First-principles data

Q: What does HSE06 give for a native N interstitial complexed with Al incorporated on the Ga sublattice in gallium(III) nitride (GaN) (most favourable atomic arrangement for each defect charge) (remark: not checked against measurements)?
A: The lowest principal value of the elastic dipole (positive if it expands the crystal) (charge -1, Fermi level at the valence band top) is 5.8 eV, the middle principal value of the elastic dipole (positive if it expands the crystal) (charge -1, Fermi level at the valence band top) is 10.0 eV and the highest principal value of the elastic dipole (positive if it expands the crystal) (charge -1, Fermi level at the valence band top) is 18.5 eV.

Task: estimate the r²SCAN result for Zr incorporated on the Al sublattice complexed with Ti incorporated on the Al sublattice in aluminium nitride (AlN) (most favourable atomic arrangement for each defect charge) (remark: the spin is unsure; not checked against measurements).
Answer: lowest principal value of the elastic dipole (positive if it expands the crystal) (charge -1, Fermi level at the valence band top) 1.9 eV, middle principal value of the elastic dipole (positive if it expands the crystal) (charge -1, Fermi level at the valence band top) 27.5 eV and highest principal value of the elastic dipole (positive if it expands the crystal) (charge -1, Fermi level at the valence band top) 29.8 eV

Q: What does HSE06 give for P incorporated on the Si sublattice complexed with Cl incorporated on the C sublattice in 4H-carborundum [P63mc, hexagonal] (most favourable atomic arrangement for each defect charge) (remark: not checked against measurements)?
A: The lowest principal value of the elastic dipole (positive if it expands the crystal) (charge 0) is 12.6 eV, the middle principal value of the elastic dipole (positive if it expands the crystal) (charge 0) is 18.0 eV and the highest principal value of the elastic dipole (positive if it expands the crystal) (charge 0) is 22.5 eV.

Q: What does PBEsol give for interstitial In in alpha-quartz GeO2 [P3121] (in the lowest form on its migration path) (remark: a rival form or path lies close; not checked against measurements)?
A: The lowest principal value of the elastic dipole (positive if it expands the crystal) (charge +3, Fermi level at the valence band top) is -2.0 eV, the middle principal value of the elastic dipole (positive if it expands the crystal) (charge +3, Fermi level at the valence band top) is 3.7 eV and the highest principal value of the elastic dipole (positive if it expands the crystal) (charge +3, Fermi level at the valence band top) is 5.0 eV.

Q: What does r²SCAN give for B on Si's site next to interstitial Li in alpha-quartz SiO2 [P3221] (in its lowest form at each charge) (remark: not checked against measurements)?
A: The lowest principal value of the elastic dipole (positive if it expands the crystal) (charge 0) is -4.5 eV, the middle principal value of the elastic dipole (positive if it expands the crystal) (charge 0) is -2.1 eV and the highest principal value of the elastic dipole (positive if it expands the crystal) (charge 0) is -0.1 eV.

Task: estimate the HSE06 result for Ga incorporated on the Zr sublattice complexed with F incorporated on the O sublattice in monoclinic zirconium oxide [P21/c, monoclinic] (most favourable atomic arrangement for each defect charge) (remark: not checked against measurements).
Answer: lowest principal value of the elastic dipole (positive if it expands the crystal) (charge -2, Fermi level at the valence band top) 10.3 eV, middle principal value of the elastic dipole (positive if it expands the crystal) (charge -2, Fermi level at the valence band top) 13.1 eV and highest principal value of the elastic dipole (positive if it expands the crystal) (charge -2, Fermi level at the valence band top) 22.6 eV

Task: estimate the PBEsol result for interstitial Pd in wurtzite ZnO [P63mc] (in the lowest form on its migration path) (remark: a rival form or path lies close; the supercell may bias an open shell's anisotropy; not checked against measurements).
Answer: lowest principal value of the elastic dipole (positive if it expands the crystal) (charge +1, Fermi level at the valence band top) 16.5 eV, middle principal value of the elastic dipole (positive if it expands the crystal) (charge +1, Fermi level at the valence band top) 16.5 eV and highest principal value of the elastic dipole (positive if it expands the crystal) (charge +1, Fermi level at the valence band top) 19.8 eV

Task: estimate the HSE06 result for an interstitial Ni atom in monoclinic hafnium dioxide (most favourable atomic arrangement for each defect charge) (remark: not checked against measurements).
Answer: lowest principal value of the elastic dipole (positive if it expands the crystal) (charge 0) 3.2 eV, middle principal value of the elastic dipole (positive if it expands the crystal) (charge 0) 4.9 eV and highest principal value of the elastic dipole (positive if it expands the crystal) (charge 0) 13.2 eV

Task: estimate the r²SCAN result for a substitutional Sb dopant complexed with a substitutional Pt dopant in elemental silicon (Si) (most favourable atomic arrangement for each defect charge) (remark: the spin is unsure).
Answer: lowest principal value of the elastic dipole (positive if it expands the crystal) (charge -1, Fermi level at the valence band top) -3.0 eV, middle principal value of the elastic dipole (positive if it expands the crystal) (charge -1, Fermi level at the valence band top) 10.9 eV and highest principal value of the elastic dipole (positive if it expands the crystal) (charge -1, Fermi level at the valence band top) 11.4 eV